{"formula": "HfAu3", "sg": "Pmmn", "xc": "r²SCAN", "average on-site force constant of Hf [N/m]": 128, "average on-site force constant of Au [N/m]": 111}
{"formula": "Cu2RhZr", "sg": "I4/mmm", "xc": "r²SCAN", "unscreened plasma energy ħω_pl [eV]": 4.7, "rms Fermi velocity [×10⁶ m/s]": 0.61, "D(EF) including both spins [per eV per atom]": 0.34, "EPC constant λ": 0.25, "electron-phonon coupling parameter for transport": 0.25, "λtr-weighted median phonon energy [meV]": 17}
{"formula": "MnNaF4", "sg": "P21/c", "xc": "r²SCAN+U", "dNN(Mn–F) [Å]": 1.83, "dNN(Na–F) [Å]": 2.24}
{"formula": "ScSiTe3", "sg": "P-31m", "case": "electrons", "xc": "HSE06+SOC", "S (900 K, doping 1e+18 cm⁻³) [μV K⁻¹]": -537, "S (900 K, doping 1e+19 cm⁻³) [μV K⁻¹]": -478, "S (900 K, doping 1e+20 cm⁻³) [μV K⁻¹]": -284, "S (900 K, doping 1e+21 cm⁻³) [μV K⁻¹]": -105}
{"formula": "MoZnF6", "sg": "R-3", "xc": "HSE", "high-frequency dielectric constant ε∞": 2.43, "optical refractive index": 1.56, "double refraction": 0.023, "reflectance in the transparent region below the gap": 0.048, "αel [Å³ per formula unit]": 8.10}
{"formula": "TaCs3S4", "sg": "Pnma", "xc": "r²SCAN+rVV10", "average on-site force constant of Cs [N/m]": 30, "average on-site force constant of Ta [N/m]": 457, "average on-site force constant of S [N/m]": 124}
{"formula": "NaBa4CuO4(CO3)2", "sg": "I-42m", "case": "holes", "xc": "HSE06+SOC", "S (600 K, doping 1e+18 cm⁻³) [μV K⁻¹]": 688, "S (600 K, doping 1e+19 cm⁻³) [μV K⁻¹]": 490, "S (600 K, doping 1e+20 cm⁻³) [μV K⁻¹]": 292, "S (600 K, doping 1e+21 cm⁻³) [μV K⁻¹]": 105}
{"formula": "vacancy-ordered double perovskite Cs2TcCl6", "sg": "Fm-3m", "case": "at 300 K", "xc": "r²SCAN+rVV10", "50% thermal conductivity accumulation frequency at 100 nm grain size [cm⁻¹]": 34, "90% thermal conductivity accumulation frequency at 100 nm grain size [cm⁻¹]": 70}